Simulation summary

| crystal | system | theory | remark | ¹¹B Fermi contact term A_iso [MHz] | A_dip(¹¹B) (A∥ = A_iso + 2A_dip) [MHz] |
|---|---|---|---|---|---|
| c-boron nitride | Co_B center, charge 0, spin 1, about Cs symmetry, nucleus: B with 4 N at 1.53 to 1.58 Å, 2.6 Å from the atom with the most spin, mean of 2 alike | DFT-HSE06 | in a test radical the isotropic part was over 25% off the all-electron value | 1.61 | 1.31 |